Q: What does PBEsol ΔSCF on r²SCAN+rVV10 geometries give for a C atom (in C5H7O2; bonded to H and 2 C) of reacted acetylacetone (enol) (split into C5H7O2 (on Hf) and H (on O)) on hydroxylated m-HfO$_2$($\bar{1}$11) with 2.3 terminal OH, 2.3 bridging OH and 2.3 H$_2$O per nm² (adsorbate coverage of 0.76 per nm²) (remark: not checked against measurements; other products may be lower)?
A: The C 1s core-level shift (CLS) referenced to the C with H and 2 C as bonded neighbors in an isolated Hacac molecule is -1.15 eV.

Task: estimate the hybrid DFT (HSE06) result for a Zr interstitial in m-ZrO$_2$ (total spin moment of 1 μB in the +1 charge state and 0 μB in the 0 charge state) (remark: such energies were too low in their lab check).
Answer: photon energy of vertical emission on electron capture at charge +1, if radiative 0.16 eV and vertical optical ionization energy, electron to the conduction band, initial charge state 0 1.36 eV

Q: What does dielectric-dependent r²SCAN hybrid on r²SCAN geometries give for Ta on Si's site at the Si core of the basal 30° Shockley partial in SiC (P63mc) (4H polytype, Burgers vector 1/3⟨1-100⟩, line along ⟨11-20⟩, glide plane (0001), core structure: glide set, with its core atoms paired along the line, one defect per 12.3 Å of line) (remark: the same calculation in r2SCAN missed its lab check in Si)?
A: The E$_b$ to the dislocation (q = +1, E$_b$ > 0 attractive) is 0.76 eV.

Task: estimate the DFT (r2SCAN) result for AlP (F-43m) with Cd replacing 3.12% of the Al atoms (7.6×10²⁰ cm⁻³) (periodically repeated neutral dopants, lattice constants fixed at the undoped r2SCAN values, no SOC) (remark: not checked against measurements).
Answer: impurity scattering potential for holes (rms matrix element times cell volume) at q = 0.57 Å⁻¹ and 0.15 eV from the valence band edge 97 eV Å³

Task: estimate the DFT (r2SCAN) result for Zn diffusion along the coincidence-site-lattice interface between Cu(111) and Ta-terminated WC-structured TaN(0001) (coincidence-site match of 4:3 surface cells, θ = 30°, TaN strain -0.6%, -0.6%) (remark: this method missed its lab check; an idealized interface; may depend on the cell's width).
Answer: migration energy of the Zn–vacancy pair on Cu sites along [$\bar{1}$01] 0.57 eV and migration energy of the Zn–vacancy pair on Cu sites along [1$\bar{2}$1] 0.57 eV

Task: estimate the r²SCAN ΔSCF on r²SCAN+rVV10 geometries result for a surface W atom (bonded to 10 W, and to Sn of the adsorbate; level with the adsorbate-free surface's top heavy atom) beside intact adsorbed Sn(NMe2)4 on bare W(110) (coverage 0.88 per nm²) (remark: its lab check passed, but had no case like this; at best metastable, as a reacted form is lower).
Answer: binding energy of the W 4f7/2 photoemission line (zero at the Fermi level, calibrated using one measured line) 31.11 eV, XPS chemical shift of W 4f7/2 from the substrate component -0.28 eV, initial-state W 4f7/2 chemical shift referenced to the substrate signal -0.11 eV and W 4f7/2 XPS shift due to final-state effects, measured from the substrate's own peak -0.17 eV

Task: estimate the DD-RSH-CAM result for substitutional As on the O site in C-type Sc$_2$O$_3$ (remark: an unsure finite-size correction; the carriers may be the host's own; a charge may not be stable; the host's gap may be too wide; this method missed its lab check).
Answer: (5+/7+) defect level above the top of the valence band 1.36 eV and (5+/7+) defect level below the bottom of the conduction band 5.92 eV

Q: What does LAK with a full core hole on r²SCAN geometries give for the mean spectrum of 8 random O atoms in amorphous Ga-Zn-O with Ga:Zn = 1:5 (sample 3, generated by quenching, no defect introduced, smeared by 1 eV, energy axis anchored to the peak position measured for ZnO) (remark: such values missed their lab check; a learned potential made the glass)?
A: The oxygen K-edge photoabsorption onset (defined by σ reaching 0.25 Mb) is 532.18 eV, the normalized first moment of the O K-edge XAS spectrum over 528–548 eV is 538.60 eV and the O K-edge absorption peak energy (single peak) is 534.4 eV.

Task: estimate the RPBE//r²SCAN+rVV10 result for the reaction HBr(g) → HBr(surface, split or whole) on pristine MgO(100) after adsorption of 5.7 HBr/nm² (simulation cell with a 1.41 nm² cross-section parallel to the surface) (remark: not checked against measurements; a rebuilt layer, which a real surface needn't reach).
Answer: interval-averaged reaction energy (coverage from 2.8/nm² to the current coverage) -0.56 eV

Q: What does DFT (r2SCAN) give for an In atom (bonded to 5 O; 3.37 Å from the defect) at an O vacancy (charge +2; the missing O was bonded to 2 In and 1 Ga; nearest metals Ga at 2.1 Å, In at 2.3 Å, In at 2.4 Å, In at 3.4 Å and In at 3.6 Å) in amorphous In-Ga-O with In:Ga = 2:1 (remark: not checked against measurements; a learned potential made the glass; without the cell's charged background, about 0.2 eV higher per unit of positive charge; with the core hole its sign may differ)?
A: The initial-state ΔBE(In 1s) vs. the In mean in the defect-free film is -0.06 eV and the initial-state In 1s core-level shift (CLS) from the same atom's binding energy in the pristine structure is -0.04 eV.

Task: estimate the HSE06 on r²SCAN geometries result for a Ga atom (neighbours O at 1.78, 1.84 and 1.95 Å; nearest metal Zn at 2.56 Å; 1.5 Å from the defect) with the most spin in its sphere at an O vacancy with one H 3.7 Å away (charge 0; as H on metal; the missing O was bonded to 3 Ga; the metals nearest to the vacant site are Ga at 1.5 Å, Zn at 2.1 Å, Ga at 2.6 Å, Ga at 3.1 Å and In at 4.0 Å) in In-Ga-Zn oxide (amorphous, 1:4:1 metal atomic ratio) (remark: not checked against measurements; a learned potential made the glass; this method's Ga and In couplings were 30 to 70% too small in two measured radicals; the isotropic part lacks core polarization; this form is never the stable one in HSE06).
Answer: isotropic component of the ⁶⁹Ga hyperfine coupling tensor 1280 MHz, ⁶⁹Ga hyperfine tensor principal component with the smallest absolute value 1203 MHz, ⁶⁹Ga HFC tensor principal value of intermediate magnitude 1210 MHz and principal ⁶⁹Ga HFCC (largest in magnitude) 1428 MHz

Task: estimate the rev-vdW-DF2//r²SCAN+rVV10 result for the reaction In(OH)2* + F* → In vacancy + InF(OH)2(g) at a top In atom (originally bonded to 6 F) on InF$_3$(01$\bar{1}$2) facet (simulation cell with a 1.17 nm² cross-section parallel to the surface) (remark: not checked against measurements).
Answer: etch product desorption energy 4.57 eV